nitrogen (N) (space group Immm, #71) by rev-vdW-DF2 -> lattice parameter a 3.672 Å, b 4.716 Å, cell length c 4.773 Å, mass density 1.125 g/cc, average nearest-neighbor distance 1.111 Å, minimum distance from N to its nearest neighbors 1.111 Å; vs observed: N2 (cubic, Pa-3): density 1.03 g/cm³ (20 K)
TaNb2MoS8 (space group Pmm2), +1% uniaxial strain along [100] by r2SCAN+D3(BJ) -> lattice parameter a 3.325 Å, b 12.19 Å, cell length c 5.692 Å, mass density 5.175 g/cc, average nearest-neighbor distance 2.445 Å, minimum distance from S to its nearest neighbors 2.422 Å